DFT results

crystal	symmetry	system	method	energy of the cheapest swap of two unlike atoms [eV]
NaInS2	R-3m	-	DFT (r2SCAN)	1.45
trigonal Fe7Ni2 intermetallic	No. 164	-	DFT (r2SCAN)	-0.05
monoclinic RhV2S4 (rhodium vanadium sulfide)	No. 12	-	r2SCAN+rVV10	0.20
CuAu-type copper indium selenide	-	elements: metals	DFT (r2SCAN)	0.74